Calculated properties

Task: estimate the r²SCAN+D3(BJ) result for orthorhombic Ti₂Br₅Cl (Amm2).
Answer: G_Hill 10.17 GPa, Hill Young's modulus E_H 25.12 GPa and Poisson's ratio (Voigt–Reuss–Hill average) 0.235

Task: estimate the MACE-MPA-0 (machine-learned potential) result for cubic Mn₂W (Fd-3m).
Answer: G_Hill 78.46 GPa, Hill Young's modulus E_H 208.4 GPa, single-crystal elastic constant C11 307.1 GPa, single-crystal elastic constant C12 149.0 GPa, single-crystal elastic constant C44 78.08 GPa and Poisson's ratio (Voigt–Reuss–Hill average) 0.328

Q: What does PET-OMat-S (machine-learned potential) give for Pd3Ni3Ag2AuGa6 (R3)?
A: The G_Hill is 34.89 GPa, the Hill Young's modulus E_H is 94.80 GPa, the single-crystal elastic constant C11 is 160.6 GPa, the single-crystal elastic constant C12 is 90.24 GPa, the single-crystal elastic constant C13 is 79.10 GPa and the single-crystal elastic constant C33 is 188.2 GPa.

Q: What does SevenNet-l3i5 (machine-learned potential) give for MoAu5 (Cmmm) (on the lattice of MoRh5)?
A: The G_Hill is 48.31 GPa, the Hill Young's modulus E_H is 138.0 GPa, the Poisson's ratio (Voigt–Reuss–Hill average) is 0.428, the longitudinal sound velocity v_l (polycrystalline) is 4.317 km s⁻¹, the polycrystalline shear wave velocity is 1.530 km s⁻¹ and the Θ_D (elastic) is 212.3 K.